K<sub>2</sub>SmBiSe<sub>4</sub> (P2/m, #10)
functional: r2SCAN+rVV10
remark: 4f levels left out
computed lowest direct bandgap: 2.25 eV

GeO (Pca21)
functional: hybrid DFT (HSE06)
computed lowest direct bandgap: 2.80 eV
computed E<sub>g</sub>^SOC: 2.70 eV

EuBrCl<sub>2</sub> (Pm, #6)
functional: hybrid DFT (HSE06)
computed lowest direct bandgap: 1.06 eV

Ca<sub>2</sub>ErUO<sub>6</sub> (R3, #146)
functional: hybrid DFT (HSE06)
remark: 4f levels left out
computed lowest direct bandgap: 4.06 eV

Cs<sub>5</sub>As<sub>2</sub>Br<sub>2</sub> (Cmce, #64)
functional: r2SCAN+rVV10
computed lowest direct bandgap: 0.29 eV

NaSc3(H2PO3)6(HPO3)2 (P-1)
functional: hybrid DFT (HSE06)
computed lowest direct bandgap: 7.24 eV
computed E<sub>g</sub>^SOC: 7.24 eV

CuFe<sub>2</sub>H<sub>2</sub>As<sub>2</sub>O<sub>10</sub> (P-1, #2)
functional: hybrid DFT (HSE06)
computed lowest direct bandgap: 3.34 eV

monoclinic K₃Ba₂US₆ (C2/m)
functional: r2SCAN+rVV10
computed lowest direct bandgap: 1.47 eV
computed E<sub>g</sub>^SOC: 1.24 eV

Li<sub>4</sub>BaCu<sub>3</sub>F<sub>12</sub> (Im-3, #204)
functional: hybrid DFT (HSE06)
computed lowest direct bandgap: 5.72 eV

Cd2GeCl6 (P-31m)
functional: hybrid DFT (HSE06)
computed lowest direct bandgap: 4.40 eV
computed E<sub>g</sub>^SOC: 4.00 eV

Cs2SrU2O7 (I4/mmm)
functional: hybrid DFT (HSE06)
computed lowest direct bandgap: 3.77 eV

Cs<sub>2</sub>NaC<sub>6</sub>N<sub>9</sub> (P6<sub>3</sub>/m, #176)
functional: hybrid DFT (HSE06)
computed lowest direct bandgap: 5.75 eV
computed E<sub>g</sub>^SOC: 5.73 eV

Ba<sub>2</sub>Sb<sub>3</sub> (P2<sub>1</sub>/c, #14)
functional: hybrid DFT (HSE06)
computed lowest direct bandgap: 0.90 eV
computed E<sub>g</sub>^SOC: 0.67 eV

SrAuTeO<sub>6</sub> (C2, #5)
functional: hybrid DFT (HSE06)
computed lowest direct bandgap: 2.09 eV
computed E<sub>g</sub>^SOC: 1.96 eV

orthorhombic gallium(III) selenide (Imm2, #44)
functional: hybrid DFT (HSE06)
computed lowest direct bandgap: 1.72 eV
computed E<sub>g</sub>^SOC: 1.60 eV
lab value: Ga2Se3 (phase not stated): band gap = 1.9 eV; Ga2Se3 (α, sphalerite, F-43m): smallest direct gap = 2.1 eV

Rb<sub>2</sub>AmP<sub>4</sub>O<sub>12</sub> (I-4, #82)
functional: hybrid DFT (HSE06)
computed lowest direct bandgap: 2.05 eV

HfNb<sub>6</sub>Cl<sub>18</sub> (R-3, #148)
functional: r2SCAN+rVV10
computed lowest direct bandgap: 1.20 eV
computed E<sub>g</sub>^SOC: 1.13 eV

Rb<sub>2</sub>Cu<sub>3</sub>F<sub>8</sub> (C2/m, #12)
functional: hybrid DFT (HSE06)
computed lowest direct bandgap: 4.47 eV

K<sub>2</sub>LiInF<sub>6</sub> (Fm-3m, #225)
functional: hybrid DFT (HSE06)
computed lowest direct bandgap: 7.87 eV
computed E<sub>g</sub>^SOC: 7.86 eV

ZrSeS<sub>2</sub> (P2<sub>1</sub>/m, #11)
functional: hybrid DFT (HSE06)
computed lowest direct bandgap: 1.35 eV
computed E<sub>g</sub>^SOC: 1.24 eV

Ti<sub>3</sub>Pd<sub>4</sub>Sb<sub>4</sub> (I-42m, #121)
functional: hybrid DFT (HSE06)
computed lowest direct bandgap: 1.23 eV
computed E<sub>g</sub>^SOC: 0.94 eV
computed minimum direct band gap with spin-orbit coupling: 1.20 eV

Li<sub>2</sub>VOF<sub>4</sub> (Cc, #9)
functional: hybrid DFT (HSE06)
computed lowest direct bandgap: 3.49 eV

Ba<sub>2</sub>ZnAsP (Pmmn, #59)
functional: r2SCAN+rVV10
computed lowest direct bandgap: 0.37 eV

InSnF<sub>3</sub> (Cmc2<sub>1</sub>, #36)
functional: hybrid DFT (HSE06)
computed lowest direct bandgap: 3.08 eV
computed E<sub>g</sub>^SOC: 3.07 eV
computed minimum direct band gap with spin-orbit coupling: 3.07 eV

Ca4Bi2O (P21/m)
functional: hybrid DFT (HSE06)
computed lowest direct bandgap: 0.57 eV
computed E<sub>g</sub>^SOC: 0.12 eV
computed minimum direct band gap with spin-orbit coupling: 0.12 eV

uranium(IV) phosphite (P-3m1, #164)
functional: hybrid DFT (HSE06)
computed lowest direct bandgap: 3.46 eV

Cs<sub>2</sub>SiBr<sub>6</sub> (Fm-3m, #225)
functional: hybrid DFT (HSE06)
computed lowest direct bandgap: 2.70 eV
computed E<sub>g</sub>^SOC: 2.61 eV

Cs<sub>6</sub>AlSb<sub>3</sub> (P2<sub>1</sub>/m, #11)
functional: hybrid DFT (HSE06)
computed lowest direct bandgap: 1.42 eV
computed E<sub>g</sub>^SOC: 1.21 eV
computed minimum direct band gap with spin-orbit coupling: 1.36 eV

CsTl5Br6 (C2/m)
functional: r2SCAN+rVV10
computed lowest direct bandgap: 2.88 eV
computed E<sub>g</sub>^SOC: 2.58 eV

Ca<sub>2</sub>ZrWO<sub>6</sub> (P2<sub>1</sub>/c, #14)
functional: hybrid DFT (HSE06)
computed lowest direct bandgap: 1.52 eV

Ca2MnN2 (C2/m)
functional: hybrid DFT (HSE06)
computed lowest direct bandgap: 0.65 eV

C<sub>24</sub>H<sub>10</sub>F<sub>10</sub>Hg (P-1, #2)
functional: hybrid DFT (HSE06)
computed lowest direct bandgap: 4.22 eV
computed E<sub>g</sub>^SOC: 4.16 eV
computed minimum direct band gap with spin-orbit coupling: 4.20 eV